Calculated properties

With HSE03, we obtain for a neutral Pt vacancy in RhPtPdSn in Pmmm, orthorhombic (32-atom supercell) a density of states within about 0.4 eV of the Fermi energy of 0.626 states/eV per atom.
With HISS, we obtain for Y₂PdGa₂ in C2/m, monoclinic a density of states within about 0.4 eV of the Fermi energy of 0.487 states/eV per atom.
Calculations on a Bi dopant on a Si site (site 1 of 3) in PtNi₂Si₃ in R3m, rhombohedral (site fraction 1/12) with r2SCAN+SOC yield a density of states within about 0.4 eV of the Fermi energy of 0.385 states/eV per atom.
With HSE06 hybrid DFT, we obtain for an Au dopant on a Cu site (next to 6 Ag and 6 Cu) in Ag₂Cu₇ in R3̄, rhombohedral (site fraction 1/28) a density of states within about 0.4 eV of the Fermi energy of 0.230 states/eV per atom.
With DFT (PBEsol), we obtain for V substituting for Ta (site 4 of 5) in Ta7Mo in Pmmm (1 in 28) a density of states within about 0.4 eV of the Fermi energy of 1.160 states/eV per atom.
With HSE06 hybrid DFT, we obtain for Y substituting for Ta (site 2 of 2) in 4Hb-TaSe2 in P63/mmc (1 in 12) a density of states within about 0.4 eV of the Fermi energy of 0.437 states/eV per atom.
Calculations on Cd substituting for Zn (site 2 of 5) in Ag3CuZn12 in P4/mmm (8.33% Cd) with BLYP yield a density of states within about 0.4 eV of the Fermi energy of 0.287 states/eV per atom.
With BEEF-vdW, we obtain for a Mo dopant on a Ti site in ZrTi₂V₃C₆ in C2/m, monoclinic (site fraction 1/4) a density of states within about 0.4 eV of the Fermi energy of 0.443 states/eV per atom.